Simulation summary

| formula | symmetry | case | functional | remark | result |
|---|---|---|---|---|---|
| single Nb atom on freestanding pristine monolayer 1H-MoS2 | - | adsorption geometry, 81-atom sheet under periodic boundary conditions | HSE06+rVV10 on r²SCAN+rVV10 geometries | - | energy of the highest occupied state referenced to the atom-side vacuum level -4.78 eV; lowest unoccupied molecular orbital (LUMO) energy with respect to the vacuum on the atom's side of the sheet -3.79 eV |
| intralayer W interstitial in freestanding monolayer 2H-WSe2 under 2% biaxial compressive strain | - | - | r²SCAN+rVV10 + spin-orbit coupling | the same atoms are lower as another defect; such values missed their lab check | acceptor ionization energy (0/-) 1.62 eV; (0/-) thermodynamic transition level below the conduction band edge -0.20 eV; ε(0/-1) − E_vac -3.40 eV; (-/2-) thermodynamic transition level above the valence band edge 2.10 eV; (-/2-) thermodynamic transition level below the conduction band edge -0.68 eV; ε(-1/-2) − E_vac -2.92 eV |
| an adlayer of Cp on Ru/Si-terminated CsCl-type RuSi(110) | - | 1.7 nm² cell | rev-vdW-DF2 | - | eΦ at an adsorbate coverage of 4.1 per nm² 4.09 eV; mean net charge per adsorbate from Bader analysis, coverage 4.1 per nm² -0.61 e; eΦ at an adsorbate coverage of 4.7 per nm² 4.42 eV; mean net charge per adsorbate from Bader analysis, coverage 4.7 per nm² -0.44 e |
| monolayer of MoS2 | - | one impact of a neutral 25 eV H atom, incident along the normal, aimed at a point 0.1 Å from the highest Mo atom, on a line that passes 1.77 Å from S at the top and 1.80 Å from S at the top, slab at 0 K | r²SCAN molecular dynamics | not checked against measurements; one trajectory, not a mean | no. of slab bonds still broken at the end 0.00 |
| hexagonal ZrPtGa | P-62c | geometry optimized at the r²SCAN level | LAK + Boltzmann transport with a constant mean free path | the same calculation in r2SCAN missed its lab check; so anisotropic that a polycrystal's value can lie far from the mean | effective carrier density derived from the magnitude of the averaged Hall coefficient at 295 K 0.569 ×10²² cm⁻³; μ_H/λ at 295 K (mean free path λ in nm) 2.78 cm2/V·s |
| AlBr* dissociation to Al* and Br* on Al-terminated Al3Ta(110) | - | - | harmonic transition-state theory on RPBE//rev-vdW-DF2 | the saddle is mainly another motion than the bond's breaking | log10 of the reverse rate coefficient in s⁻¹ per surface site at 300 °C, for unit coverages of the reacting species 9.0; log10 of the reactive sticking coefficient at 300 °C 0.0 |
| gaseous RhBr3 | - | name: rhodium tribromide | B2GP-PLYP-D3(BJ)//ωB97X-D3(BJ) | a ground state's spin is unsure | singlet-to-triplet electronic energy change 0.36 eV; electronic energy of the quintet relative to the singlet 0.46 eV |
| clean W(110) | - | reaction GeH4 → GeH3* + H* (dissociative adsorption), 1.13 nm² surface cell | r²SCAN+rVV10 | other bonds change too | difference in zero-point energy between the product and the separated reactants (product minus reactants) -0.04 eV |
| single Ti adatom on clean GaAs(110) | - | surface reaction allowed | PBEsol | the same calculation in r2SCAN+rVV10 missed its lab check; it reacts with the surface, and a lower structure may well be missing | binding energy relative to the free atom (positive = bound) 4.44 eV |
| free-standing rutile (P42/mnm) SnO2(110) slab with 3 cation layers | - | without adsorbed species | one-shot HSE06 on r²SCAN+rVV10 orbitals and geometries | not checked against measurements | γ_surf (mean of both faces) 1.3 J/m²; total energy referenced to the bulk rutile structure (space group P42/mnm) 579.1 meV per cation |
| Ir(CH2CHCH2)(CO)3* fragmentation step giving Ir(CO)3* + CH2CHCH2* on an Ir(211) slab | - | - | harmonic transition-state theory on optB88-vdW//rev-vdW-DF2 | the same calculation in rev-vdW-DF2 missed its lab check on barriers; it probably has a faster way to split | log10(k_f/s⁻¹) at 200 °C 10.6; log10(k_f/s⁻¹) at 300 °C 11.0; log10(k_f/s⁻¹) at 400 °C 11.4; log10 of the reverse rate coefficient in s⁻¹ per surface site at 300 °C, for unit coverages of the reacting species -11.5; log10 of the reactive sticking coefficient at 300 °C 0.0 |
| gaseous B(CF3)2 | - | name: bis(trifluoromethyl)boron | ωB97M-V//ωB97X-D3(BJ) | a ground state's spin is unsure | change in anion energy upon geometry optimization from the neutral structure -0.44 eV |
| P_Rh at the Σ5 (310)[001] STGB of CsCl-type RhAl | - | solute at its minimum-energy site, area per solute 0.84 nm² | r2SCAN | - | solute-to-nearest-Rh distance for the P solute 2.23 Å; solute-to-nearest-Al distance for the P solute 2.34 Å; Voronoi cell volume of the P solute 13.0 Å^3 |
| the reaction CH2CH* → CH2* + CH* on Al/Ni-terminated NiAl(110) | - | - | harmonic transition-state theory on optB88-vdW//rev-vdW-DF2 | the same calculation in rev-vdW-DF2 missed its lab check on barriers | log10(k_f/s⁻¹) at 200 °C 1.1; log10(k_f/s⁻¹) at 300 °C 3.2; log10(k_f/s⁻¹) at 400 °C 4.7; log10 of the reverse rate coefficient in s⁻¹ per surface site at 300 °C, for unit coverages of the reacting species 6.9 |
| amorphous In-Ga-Zn-O (In:Ga:Zn = 4:2:3) | - | O atom (neighbours Ga at 1.84 Å (which has 4 O), Zn at 1.99 Å (4 O), In at 2.22 Å (6 O), In at 2.61 Å (5 O)), quenched sample no. 2, free of defects, convolved with a 1 eV broadening function, energies calibrated on the observed peak of ZnO | LAK with a full core hole on r²SCAN geometries | such values missed their lab check; a learned potential made the glass | O K-edge onset energy (σ = 0.25 Mb) 532.16 eV; centre of gravity of the oxygen K-edge X-ray absorption spectrum over 528–548 eV 538.08 eV; position of the 1st of 2 absorption peaks at the O K edge 534.3 eV; O K-edge photoabsorption peak location (no. 2 of 2) 536.1 eV |
| bare Ru(0001) | - | surface Ru atom (bonded to H and 9 Ru, and to C of the adsorbate; level with the adsorbate-free surface's top heavy atom) beside intact adsorbed Ru(EtCp)2, coverage 0.99 per nm² | r²SCAN+rVV10 | at best metastable, as a reacted form is lower | r(Ru-H) 1.97 Å; shortest Ru-Ru bond distance 2.58 Å; maximum bond distance r_max(Ru–Ru) 2.74 Å; ruthenium–carbon bond distance to the adsorbate 2.37 Å |
| B4 zinc oxide | - | diffusion of interstitial Co, path: the lowest for long-range travel within one plane, charge +2 | r2SCAN | a rival form or path lies close; the supercell may bias an open shell's anisotropy; a doubtful electronic state; not checked against measurements | strain derivative of the migration barrier for biaxial strain in the (001) plane (tensile positive) -12 meV/%; min. dE_m/dε over orientations (uniaxial stress ∥ [100], tensile ε > 0) -14 meV/%; highest change in migration barrier per unit tensile strain over all orientations, uniaxial stress along [100] 10 meV/% |
| interfacial Re in the Mo(110)/Ta-TaN(0001) coincidence interface (Ta-terminated TaN, WC structure type) | - | solute coverage 1 atom per 1.05 nm², 15:14 coincidence cell, 0.4° rotation, TaN strained 1.4% and -0.7% | r2SCAN | not checked against measurements; an idealized interface, with no sites tried inside the TaN | impurity segregation energy from substitutional solution in bulk molybdenum, energetically most favourable site (negative if bound) -0.28 eV |
| the reaction SiH2Cl2* → SiH2Cl* + Cl* on Ni(111) | - | - | rev-vdW-DF2 | this method missed its lab check; it probably has a faster way to split; only an estimate, as no saddle converged; a reactant or product has no intact minimum | E_a,app (from the gas-phase reactant) -0.30 eV |
| 6-atom Ti cluster on bare TiN(111), ending in Ti | - | lowest-energy isomer identified, without surface reaction | PBEsol | the same calculation in r2SCAN+rVV10 missed its lab check; a larger cell may hold a lower, longer shape; the slab's magnetism may be an artefact | energy per atom to break the cluster up completely into isolated adatoms on the surface 0.53 eV; formation energy per atom relative to the bulk metal 0.34 eV; cohesive energy per atom of the adsorbed cluster, including its bonding to the surface, vs. free atoms (positive = bound) 5.48 eV; energy cost of dividing into two surface-bound clusters with 4 and 2 atoms 0.72 eV; energy cost of dividing into two surface-bound clusters with 3 and 3 atoms 0.75 eV |
| dissociation of Mo(NH3)Br4* into MoBr4* and NH3* on Mo/N-terminated β-Mo2N(001) | - | - | harmonic transition-state theory on RPBE//rev-vdW-DF2 | the program warned about an electronic state; no saddle was found on the path | log10 of the reverse rate coefficient in s⁻¹ per surface site at 300 °C, for unit coverages of the reacting species 7.6 |
| β-silicon nitride | P63/m | O on the N site, C_3h geometry, charge q = +1 | HSE06 at r²SCAN's lattice | - | average O–Si bond length over 3 bonds to the defect O 1.799 Å |
| amorphous In-Ga-Zn-O (In:Ga:Zn = 3:1:2) | - | O atom (bonded to 2 In, 1 Ga and 1 Zn at 1.84 to 2.60 Å), pristine structure from quench run 4 | r²SCAN with semicore states | such values missed their lab check; a learned potential made the glass | C_Q (e²qQ/h) of ¹⁷O 4.24 MHz |
| monoclinic gallium(III) oxide | - | oxygen–gallium divacancy, charge 0, spin 1/2, on the Ga site with 4 O at a mean 1.84 Å and the O site with 3 Ga at a mean 1.91 Å, about Cs symmetry, nucleus: Ga with 4 O at 1.81 to 1.89 Å, 3.29 Å from the atom with the most spin, mean of 2 alike | r²SCAN on HSE06 geometries | the isotropic part lacks core polarization; in a test radical the isotropic part was over 25% off the all-electron value | ⁶⁹Ga isotropic hyperfine coupling -2.75 MHz; ⁶⁹Ga anisotropic hyperfine parameter b (A∥ = a + 2b) 0.42 MHz |